Simulation summary

Task: estimate the HSE06 on r2SCAN geometries result for an In atom (bonded to 6 O at 2.06 to 2.33 Å) (the lower in coupling of 2 such) in amorphous InZnO_x (In/Zn = 2/1) (defect-free, quenched sample 6) (remark: such values missed their lab check, which had only other elements; a learned potential made the glass).
Answer: ¹¹⁵In C_Q -252 MHz

Q: What does HSE06 on r2SCAN geometries give for an In atom (bonded to 6 O; 3.90 Å from the defect) at an O vacancy (charge 0; the missing O was bonded to 4 In; nearest metals In at 1.4 Å, In at 2.1 Å, In at 2.2 Å, In at 2.5 Å and In at 3.8 Å) in amorphous In-Ga-Zn oxide (In:Ga:Zn = 10:1:1) (remark: such values missed their lab check, which had only other elements; a learned potential made the glass; it may ionize in a larger cell)?
A: The ¹¹⁵In C_Q is -202 MHz.

Task: estimate the DFT (r2SCAN) result for an In atom (bonded to 6 O; 3.92 Å from the defect) at an O vacancy holding two H (charge 0; as two H on metals; the missing O was bonded to 1 In and 2 Ga; nearest metals Ga at 2.0 Å, Ga at 2.1 Å, In at 2.4 Å, In at 2.9 Å and Ga at 3.6 Å) in amorphous In-Ga oxide (In:Ga = 2:1) (remark: such values missed their lab check, which had only other elements; a learned potential made the glass; the sign means little, as η is near 1).
Answer: ¹¹⁵In C_Q -131 MHz and electric field gradient asymmetry parameter 0.97

Q: What does LAK on r2SCAN geometries give for an In atom (bonded to 5 O; 3.12 Å from the defect) at interstitial H (charge -1; as a hydroxyl; nearest metals Zn at 2.5 Å, Zn at 2.5 Å, In at 2.7 Å, In at 2.9 Å and Zn at 3.0 Å) in amorphous InZnO_x (In/Zn = 1/2) (remark: such values missed their lab check, which had only other elements; a learned potential made the glass; it may ionize in a larger cell; metals trap two of the electrons, and in HSE06 such forms are almost never as stable as charge +1; includes a lasting rearrangement of the glass)?
A: The ¹¹⁵In C_Q is -113 MHz.